Simulation summary

Crystal  Method  Decadic logarithm of the forward rate coefficient in s⁻¹ at 200 °C  Decadic logarithm of the forward rate coefficient in s⁻¹ at 300 °C  Decadic logarithm of the forward rate coefficient in s⁻¹ at 400 °C  log10 of the reverse rate coefficient in s⁻¹ per surface site at 300 °C, for unit coverages of the reacting species
scission of surface-bound Mo(C₂H₅)F into surface-bound MoF and C₂H₅ on Mo(110)  harmonic transition-state theory on RPBE//rev-vdW-DF2  6.8  7.9  8.6  7.4